First-principles data

crystal; space group; system; method; remark; result
Si on In's site in free-standing monolayer InSe; -; -; HSE; such sites, shapes and spins missed their lab check; "net spin moment (charge +1) 0.0 μB; distance from the Si atom to its nearest neighbour, Se (charge +1) 2.33 Å; Bader charge of the Si atom (charge +1) 1.41 e; net spin moment (charge -1) 0.0 μB; distance from the Si atom to its nearest neighbour, Se (charge -1) 2.45 Å; Bader charge of the Si atom (charge -1) 0.83 e"
(01-11)-oriented Ni2Al3 surface; P-3m1; outer planes as cut: Ni/Al/Al/Ni at depths of 0.0/0.4/1.4/1.8 Å, axes: 4.0 × 4.0 × 4.9 Å; r2SCAN+rVV10//rev-vdW-DF2; not checked against measurements; surface energy (at mid-range chemical potentials) 2.91 J/m2
amorphous In2O3 (a-In2O3); -; "In atom (with a share of the trapped electrons; neighbours O at 2.05, 2.10, 2.24 and 2.38 Å; nearest metal In at 2.89 Å; 2.71 Å from the defect) at interstitial H (charge -1; as a hydroxyl; nearest metals In at 2.7 Å, In at 2.7 Å, In at 2.8 Å, In at 3.0 Å and In at 3.1 Å)"; HSE06 on r2SCAN geometries; "such values missed their lab check, which had only other elements; a learned potential made the glass; it may ionize in a larger cell; metals trap two of the electrons, and in HSE06 such forms are almost never as stable as charge +1"; "quadrupole coupling C_Q of ¹¹⁵In 247 MHz; field-gradient asymmetry η 0.34"
amorphous SiO2 with 4.1×10¹⁴ OH/cm²; -; "reaction O-H* + RuCp2 → O-Ru(C5H5)* + CpH (RuCp2 = bis(cyclopentadienyl)ruthenium) at a full inhibitor layer of butylphosphonic acid (bound by BuPO3H2 + OH* → PC4H10O3* + H2O; 3.4 per nm²), less one molecule per cell,, 1.45 nm² of surface per supercell"; r2SCAN+rVV10; "an unconfirmed saddle; one patch of a glass that a learned potential made; the slab has a lower form"; "reacting H-C distance at the transition state 1.14 Å; reacting Ru-O distance at the transition state 2.98 Å; reacting O-H distance at the transition state 1.65 Å; reacting Ru-C distance at the transition state (shortest of 5) 2.18 Å; reacting Ru-C distance at the transition state (longest of 5) 2.42 Å"
7-layer-thick WS2 film stacked AbA-BcB-CaC-AbA-BcB-CaC-AbA; -; anion positions in capital letters, lowest atomic plane first; HSE06 on r2SCAN+rVV10 geometries; not checked against measurements; "mean electrostatic potential at layer 2's atoms minus layer 1's (from the bottom) -41.5 mV; mean electrostatic potential at layer 3's atoms minus layer 2's (from the bottom) -49.2 mV; mean electrostatic potential at layer 4's atoms minus layer 3's (from the bottom) -49.8 mV; mean electrostatic potential at layer 5's atoms minus layer 4's (from the bottom) -49.8 mV; mean electrostatic potential at layer 6's atoms minus layer 5's (from the bottom) -49.7 mV; mean electrostatic potential at layer 7's atoms minus layer 6's (from the bottom) -54.3 mV"
(0001) facet of hexagonal wurtzite ZnO hydroxylated to 5.6 bridging OH sites per nm²; -; "band of the symmetric Mo-O stretch of O bonded to Mo and Zn (mixed with the skeletal bend at Zn bonded to four O; one mode per cell) at the reacting site after the step O-H* + MoO2Cl2 → O-MoO2Cl* + HCl, computational cell 1.1 nm² in area"; GGA-PBEsol; "the slab has an unscreened polarization field; the product may have lower forms"; mean length of the stretching bonds 1.787 Å
4H-SiC (P63mc) with Ge on 1.56% of the C sites (7.6×10²⁰ cm⁻³); -; periodic array of neutral dopants, site beside 4 Si (quasi-cubic), at the undoped r2SCAN lattice, site symmetry 3m, no spin-orbit coupling; r²SCAN; not checked against measurements; computed band gap of the undoped host 2.605 eV
GaP; -; oxygen-for-phosphorus substitution, in the q = +1 charge state; r²SCAN; -; "on-site force constant of O (softest direction) 4.0 eV/Å²; on-site force constant of O (intermediate direction) 10.0 eV/Å²; on-site force constant of O (stiffest direction) 10.0 eV/Å²"
gaseous Sn(OH); -; name: hydroxotin; PBE0-D3(BJ)//ωB97X-D3(BJ); not checked against measurements; "vertical ionization energy 6.92 eV; adiabatic ionization energy 6.75 eV; vertical electron affinity 0.80 eV; adiabatic electron affinity 0.90 eV; anion vertical detachment energy 0.96 eV"
OH-covered Cu2O(100) (5.6 bridging OH per nm²), a model for native Cu oxide; -; reaction O-H* + MoOF4 → O-MoOF3* + HF, 1.43 nm² of surface per supercell; optB88-vdW//r2SCAN+rVV10; not checked against measurements; "reaction energy (from the separated reactants to the adsorbed products) -1.11 eV; reaction energy (from the separated reactants to the separated products) -0.70 eV; desorption energy of the gaseous product 0.41 eV"
gas-phase ion-pair formation e⁻ + Mo(O)MeCl → MoMeCl⁺ + O⁻ + e⁻; -; -; B2GP-PLYP-D3(BJ)//ωB97X-D3(BJ); not checked against measurements; thermochemical threshold energy at 0 K 13.51 eV
bare W(110); -; ordered monolayer of the sulfonic acid C10H5F17O3S (R-SO3H → RSO3* + ½ H2, R = 1H,1H,2H,2H-perfluorodecyl), 3.54 molecules per nm², 1 per cell; BEEF-vdW on rev-vdW-DF2 geometries; not checked against measurements; "reaction energy per molecule (from the uncoated surface and the gas, negative if favourable) -2.83 eV; work function of the uncoated surface 5.06 eV"